DFT results

1. gaseous Ga(NH2), name: amidogallium: ωB97M-V without VV10//ωB97X-D3(BJ) μ 0.58 D
2. amorphous phase of In-Ga-Zn-O with 1:2:1 cation stoichiometry, O atom (bonded to 1 In and 2 Ga at 1.85 to 2.10 Å) (the higher in coupling of 2 such), melt-quench model no. 2, without defects: r2SCAN (remark: such values missed their lab check; a learned potential made the glass) C_Q (e²qQ/h) of ¹⁷O 5.20 MHz, electric-field-gradient (EFG) asymmetry η 0.16
3. Si(001)-2×1 surface with a single subsurface Ge atom beneath the reactive site, otherwise clean, reaction SiH3* → SiH2* + H* (decomposition of an adsorbed fragment; the group's H moves to a surface Si atom that is three or more bonds from its site, and its Si atom bonds to a surface Si atom that is bonded to its site) at the two atoms of one dimer (Si-SiH3 and Si-H), surface cell area 2.36 nm²: r²SCAN+rVV10 (remark: not checked against measurements; a bare dimer is flat rather than buckled in some state; other bonds change too; the product isn't quite the equation's) energy of the products relative to the reactants 0.74 eV
4. dissociative electron ionisation of an isolated COI<sub>2</sub> molecule into CI<sub>2</sub>⁺, atomic oxygen and 2 outgoing electrons: PBE0-D3(BJ)//ωB97X-D3(BJ) (remark: not checked against measurements) 0 K thermochemical threshold energy 15.41 eV